Calculated properties

1. OH-terminated amorphous SiO2 (4.1 OH nm⁻²), reaction O-H* + O-Al(OMe)2* → (O)2Al(OMe)* + MeOH (later ligand exchange; following O-H* + Al(OMe)3 → O-Al(OMe)2* + MeOH; the grafted Al is bonded to one O and one OH of the surface), A_cell = 1.45 nm²: HSE06-D3(BJ)//r2SCAN+rVV10 with a CCSD(T) cluster correction (remark: r2SCAN+rVV10 missed its lab check on barriers; one patch of a glass that a learned potential made) energy barrier 0.23 eV, activation barrier for the reverse reaction, starting from the adsorbed products 0.37 eV, overall energy barrier including desorption (largest rise from any state to a subsequent one) 1.70 eV